Computed values

## Hf2C3 (space group Cmcm)
MS-PBEl results
density of states within about 0.2 eV of the Fermi level: 0.141 states/eV per atom

## Hf4MoWPb2 (space group P4/mmm), +2% biaxial strain in the (100) plane
PBEsol results
density of states within about 0.2 eV of the Fermi level: 0.533 states/eV per atom
mean in-plane stress, positive in tension: 2.570 GPa

## Ti3Nb3Ge4 (space group Amm2), +2% biaxial strain in the (001) plane
LDA results
density of states within about 0.2 eV of the Fermi level: 0.424 states/eV per atom

## Y4AgAuZn2 (space group Pmm2)
SOGGA results
density of states within about 0.2 eV of the Fermi level: 0.750 states/eV per atom

## CaIr5 (space group P6/mmm)
LDA (VWN) results
density of states within about 0.2 eV of the Fermi level: 1.435 states/eV per atom

## L12 FePt3 (space group Pm-3m)
PBEsol results
remark: not the ground state
density of states within about 0.2 eV of the Fermi level: 1.201 states/eV per atom
mean Fermi velocity: 3.058 10⁵ m/s
spin polarisation near the Fermi level: -42.82 %
largest spin moment on one atom: 3.197 μB
lab value: ordered moment = 3.3 μB (Cu3Au type, for Fe, atomically ordered, neutron diffraction)

## BaAu3Ga (space group I4mm)
WC results
density of states within about 0.2 eV of the Fermi level: 0.452 states/eV per atom

## Nb2MnFeIr2Al2 (space group P-4m2), +0.75% biaxial strain in the (001) plane
PBEsol results
density of states within about 0.2 eV of the Fermi level: 0.280 states/eV per atom
spin polarisation near the Fermi level: 68.59 %
largest spin moment on one atom: 1.250 μB
energy relative to the unstrained cell: 1.497 meV/atom
mean in-plane stress, positive in tension: 2.435 GPa

## PuPd (space group Pnma)
rVV10 results
density of states within about 0.2 eV of the Fermi level: 3.287 states/eV per atom
spin polarisation near the Fermi level: 85.65 %
largest spin moment on one atom: 5.029 μB

## ordered In0.6Al0.4P (space group P4/mmm)
PBEsol results
density of states within about 0.2 eV of the Fermi level: 0.333 states/eV per atom

## CaY2Pt3 (space group P4/mmm), on the lattice of CaSc2Pt3
r2SCAN results
density of states within about 0.2 eV of the Fermi level: 0.411 states/eV per atom

## Ti2Co (space group I4/mmm)
LDA (VWN) results
density of states within about 0.2 eV of the Fermi level: 0.943 states/eV per atom
mean Fermi velocity: 2.592 10⁵ m/s
largest spin moment on one atom: 0.000 μB